Computed values

Q: What does r²SCAN+rVV10 give for a loss peak (mostly the bend of OH bonded to Si) in the infrared difference spectrum (after less before, reacting groups only, field normal to the surface, 20 cm-1 line width) of the step O-H* + SiH3(NiPr2) → O-SiH3* + HNiPr2 on amorphous SiO2 with 4.1 OH/nm² (1.5 nm² surface cell) (remark: not checked against measurements; one small patch, and a learned potential made the glass; the product may have lower forms)?
A: The IR int. loss (normalized per cell, height-matched single line) is 27 km/mol.